SrCu2 (space group P6/mmm)
functional: optB86b-vdW
volume: 22 Å³/atom

V5GaC2 (space group Immm)
functional: r²SCAN+rVV10
volume: 11 Å³/atom